Simulation summary

r2SCAN+rVV10 gives Rb₂ZnBr₄ in P2₁/m a ΔEf of -1.63 eV/atom.

r2SCAN predicts that Cr₃Zn₂C in P3̄m1 has a ΔEf of 0.07 eV/atom.

r2SCAN predicts that NbPtBe in P-62m has a ΔEf of -0.61 eV/atom.

r2SCAN gives GdPtAl₃ in I4mm a ΔEf of -0.88 eV/atom.

r2SCAN+rVV10 predicts that K₂AgCl₃ in P6₃/mmc has a ΔEf of -1.66 eV/atom.

r2SCAN gives Rb₂AgAuC₄ in I4/mmm a ΔEf of 0.23 eV/atom.

r2SCAN gives Zr3SbH in Pm-3m a ΔEf of -0.56 eV/atom.

r2SCAN predicts that KNaSiF6 in P42/mmc has a ΔEf of -3.36 eV/atom.

r2SCAN gives YNp₂CN₂ in P4/nmm a ΔEf of -1.24 eV/atom.

r2SCAN+U predicts that BaFe(PO₄)₂ in C2/m has a ΔEf of -2.47 eV/atom.

r2SCAN+rVV10 predicts that BaRu₂O₆ in F222 has a ΔEf of -1.64 eV/atom.

PBE predicts that Mn₅Pt₄Sb₄ in P4̄3m has a ΔEf of -0.24 eV/atom.

HSE06 gives Ra2CuAlS4 in Fddd a ΔEf of -1.58 eV/atom.

PBE gives Mg2PdH in I4/mcm a ΔEf of -0.37 eV/atom.

HSE06 gives Ba₂Lu₂O₅ in Pbam a ΔEf of -3.17 eV/atom.

PBE predicts that FeB in Cmcm has a ΔEf of -0.38 eV/atom. As measured, FeB (Pnma) has a formation enthalpy of -17 kcal/mol (298 K).